{"formula": "FrKNaAuTe2", "sg": "P3m1", "xc": "DFT-r2SCAN", "density [g/cm³]": 5.592, "avg. NN distance rNN [Å]": 3.172, "lattice parameter along the a axis [Å]": 4.945, "unit-cell edge length c [Å]": 10.34, "mean Na-site bond distance (CN = 3) [Å]": 2.863}
{"formula": "Ba3V2O7", "sg": "I4/mmm", "xc": "DFT-PBEsol", "magnetic moment [μB per atom]": 0.04}
{"formula": "Mg4Pd3In", "sg": "P4/mmm", "xc": "DFT (LDA)", "density of states N(E) averaged over approximately EF ± 0.2 eV [states/eV per atom]": 0.336}
{"formula": "FeCo3Ni12", "sg": "P4/mmm", "xc": "DFT-r2SCAN", "remark": "doubtful: it includes the strain energy of another functional's geometry", "ΔEf [eV per atom]": -0.02}
{"formula": "InNbS3", "sg": "P21/m", "xc": "HSE12", "calculated band gap [eV]": 0.00}
{"formula": "Cu6SbSn", "sg": "P-6m2", "xc": "SevenNet-l3i5 (machine-learned potential)", "mean atomic volume [Å3/atom]": 14.6}
{"formula": "ZnPbTi4N2", "sg": "P-6m2", "case": "(0001)-plane biaxial strain: -0.8%", "xc": "DFT-r2SCAN", "density of states N(E) averaged over approximately EF ± 0.2 eV [states/eV per atom]": 0.550, "ΔE vs. the undeformed cell [meV per atom]": 1.022, "mean biaxial stress (tension positive) [GPa]": -1.750}
{"formula": "C2H10N2OS3W", "sg": "P2_1/c", "xc": "OFR2", "remark": "doubtful", "harmonic average of the effective mass of holes over crystal directions [m_0]": 3.557}